Computed values

| Compound | System | Functional | Ca-N distance to the leaving ligand in the reactant [Å] | Total Wiberg-Mayer bond order to the leaving ligand | Bader charge on the leaving ligand in the reactant [e] | Electronic dissociation energy to unrelaxed fragments [kJ/mol] |
|---|---|---|---|---|---|---|
| gas-phase reaction Ca(iPr-fmd)2 → Ca(iPr-fmd) + iPr-fmd | iPr-fmd: N,N'-diisopropylformamidinato | PBE0-D3(BJ) | 2.326 | 0.38 | -0.80 | 442 |